Crystal	Symmetry	System	Method	Result	experimental value
AuCu3-type In3Sc	-	neutral In vacancy, periodic cell with 32 atoms	GGA-PBEsol	density of states within about 0.4 eV of the Fermi level 0.442 states/eV per atom	-
wurtzite ZnSe	P63mc	(10-10) surface, 10.3 Å film	GGA-PBEsol	calculated smallest direct gap 1.702 eV	bulk ZnSe (wurtzite, P63mc): band gap 2.83 eV (300 K)